Calculated properties

r2SCAN+rVV10 run on amorphous GeS2, reaction S-S + NH3 → S-NH2 + H-S of one molecule with one S-S bond, at one 2.02 Å bond picked as typical, with the attacked S bonded to 1 S and 1 Ge, and the leaving S to 1 S and 1 Ge at an angle of 105° to the bond (remark: a learned potential made the glass) finished: zero-point vibrational energy correction for the pre-reactive complex with respect to the separated molecule and glass = 0.06 eV, zero-point energy correction to the reaction energy (relative to the free gas and the empty glass) = 0.00 eV
r2SCAN+rVV10 run on non-crystalline ZrSiO4, reaction Zr-O + NH3 → Zr-NH2 + H-O of one molecule with one Zr-O bond, at one 2.19 Å bond picked as typical, with the attacked Zr bonded to 7 O, and the leaving O to 1 Si and 2 Zr at angles of 102° and 105° to the bond (remark: a learned potential made the glass; other bonds change too; includes a lasting rearrangement of the glass) finished: zero-point vibrational energy correction for the pre-reactive complex with respect to the separated molecule and glass = 0.18 eV, zero-point energy correction to the reaction energy (relative to the free gas and the empty glass) = 0.13 eV
r2SCAN+rVV10 run on amorphous SiO_x (x = 1.75) in a supercell of composition Si40O70, reaction Si-O + H2 → Si-H + H-O of one molecule with one Si-O bond, at one 1.65 Å bond picked for a low transition state, with the attacked Si bonded to 2 O and 2 Si, and the leaving O to 2 Si at an angle of 146° to the bond (remark: the glass is a bond-switching model) finished: zero-point vibrational energy correction for the pre-reactive complex with respect to the separated molecule and glass = 0.04 eV, transition-state ΔZPE with respect to the free molecule and the bare glass = 0.10 eV, zero-point energy correction to the reaction energy (relative to the free gas and the empty glass) = 0.23 eV
r2SCAN+rVV10 run on borosilicate glass with four B to 15 Si (modelled as Si30B8O72), reaction B-O + HCl → B-Cl + H-O of one molecule with one B-O bond, at one 1.37 Å bond picked as typical, with the attacked B bonded to 3 O, and the leaving O to 1 B and 1 Si at an angle of 131° to the bond (remark: the glass is a bond-switching model) finished: zero-point vibrational energy correction for the pre-reactive complex with respect to the separated molecule and glass = 0.06 eV, zero-point energy correction to the reaction energy (relative to the free gas and the empty glass) = 0.13 eV
r2SCAN+rVV10 run on amorphous GeO2, reaction Ge-O + NH3 → Ge-NH2 + H-O of one molecule with one Ge-O bond, at one 1.77 Å bond picked for a low transition state, with the attacked Ge bonded to 4 O, and the leaving O to 2 Ge at an angle of 114° to the bond (remark: a learned potential made the glass) finished: zero-point vibrational energy correction for the pre-reactive complex with respect to the separated molecule and glass = 0.17 eV, transition-state ΔZPE with respect to the free molecule and the bare glass = 0.09 eV, zero-point energy correction to the reaction energy (relative to the free gas and the empty glass) = 0.11 eV
r2SCAN+rVV10 run on porous low-k organosilicate glass (SiCOH) with two methyl groups per three Si atoms (simulated as Si27C18O45H54), reaction Si-CH3 + H2S → Si-SH + CH4 of one molecule with one Si-CH3 bond, at one 1.84 Å bond picked for a low transition state, with the attacked Si bonded to 3 O and 1 C, and the leaving C to 3 H and 1 Si at angles of 111°, 111° and 112° to the bond (remark: the glass is a bond-switching model) finished: zero-point vibrational energy correction for the pre-reactive complex with respect to the separated molecule and glass = 0.05 eV, transition-state ΔZPE with respect to the free molecule and the bare glass = 0.01 eV, ZPE correction to the reaction energy (relative to the free gas and the empty glass, by-product removed to the gas phase) = 0.07 eV
r2SCAN+rVV10 run on Si-rich hydrogenated amorphous silicon nitride (a-SiN:H, 13 at.% H, Si52N56H16 supercell), reaction Si-H + NH3 → Si-NH2 + H2 of one molecule with one Si-H bond, at one 1.49 Å bond picked for a low transition state, with the attacked Si bonded to 2 H and 2 N, and the leaving H to 1 Si (remark: the glass is a bond-switching model) finished: zero-point vibrational energy correction for the pre-reactive complex with respect to the separated molecule and glass = 0.11 eV, ZPE correction to the reaction energy (relative to the free gas and the empty glass, by-product removed to the gas phase) = -0.16 eV
r2SCAN+rVV10 run on non-crystalline As2Se3, reaction As-Se + NH3 → As-NH2 + H-Se of one molecule with one As-Se bond, at one 2.41 Å bond picked as typical, with the attacked As bonded to 3 Se, and the leaving Se to 2 As at an angle of 94° to the bond (remark: a learned potential made the glass; other bonds change too) finished: zero-point vibrational energy correction for the pre-reactive complex with respect to the separated molecule and glass = 0.12 eV
r2SCAN+rVV10 run on amorphous ZnSnO3, reaction Sn-O + HF → Sn-F + H-O of one molecule with one Sn-O bond, at one 2.05 Å bond picked for a low transition state, with the attacked Sn bonded to 6 O, and the leaving O to 3 Sn at angles of 109° and 144° to the bond (remark: a learned potential made the glass; the energy may include a settling of the glass) finished: zero-point vibrational energy correction for the pre-reactive complex with respect to the separated molecule and glass = 0.07 eV
r2SCAN+rVV10 run on amorphous Ga2O3, reaction Ga-O + H2 → Ga-H + H-O of one molecule with one Ga-O bond, at one 1.78 Å bond picked for a low transition state and for a low product, with the attacked Ga bonded to 4 O, and the leaving O to 2 Ga at an angle of 140° to the bond (remark: a learned potential made the glass) finished: zero-point vibrational energy correction for the pre-reactive complex with respect to the separated molecule and glass = 0.17 eV
r2SCAN+rVV10 run on non-crystalline WO3, reaction W-O + H2O → W-OH + H-O of one molecule with one W-O bond, at one 1.69 Å bond picked as typical, with the attacked W bonded to 5 O, and the leaving O to 1 W (remark: a learned potential made the glass; its cells are open ones, with large voids) finished: zero-point vibrational energy correction for the pre-reactive complex with respect to the separated molecule and glass = 0.12 eV
r2SCAN+rVV10 run on non-crystalline TiSi2O6, reaction Si-O + H2O → Si-OH + H-O of one molecule with one Si-O bond, at one 1.61 Å bond picked as typical, with the attacked Si bonded to 4 O, and the leaving O to 2 Si at an angle of 134° to the bond (remark: a learned potential made the glass; other bonds change too; counted from a lower form of the glass) finished: zero-point vibrational energy correction for the pre-reactive complex with respect to the separated molecule and glass = 0.13 eV